DFT results

Compound & Symmetry & Theory & Result \\
\hline
CuSrSb & I4$_{1}$md, no. 109 & r2SCAN+rVV10 & volume 25.9 Å³ per atom \\
IrSc$_{6}$Ge$_{2}$ & P-62m, no. 189 & DFT (r2SCAN) & site moments (Ge) -0.04 μB \\
SrPt5Sb2 & Immm & DFT (r2SCAN) & plasma frequency 3.63 eV; rms Fermi velocity 3.89 ×10⁵ m/s; resistivity times mean free path 16.3 ×10⁻¹⁶ Ω m²; lowest plasma frequency 3.34 eV; highest plasma frequency 3.90 eV; resistivity times mean free path along best axis 14.6 ×10⁻¹⁶ Ω m² \\
GaHgCl$_{3}$ & P2$_{1}$, no. 4 & r2SCAN+rVV10 & elastic constant (C44) 7.3 GPa; elastic constant (C55) 12.3 GPa; elastic constant (C66) 8.4 GPa; elastic constant (C15) 14.8 GPa; elastic constant (C25) -2.5 GPa; elastic constant (C35) 1.7 GPa \\